First-principles data

formula & system & theory & remark & effective correlation energy U_eff at charge state 0 [eV] \\
\hline
near-interface Si dangling bond (two C and one O back-bonds) at SiO2/3C-SiC(001) & 0.7 Å into the 3C-SiC from interface 1 & HSE06 hybrid DFT & one site in one model; this method failed its lab check & 1.44 \\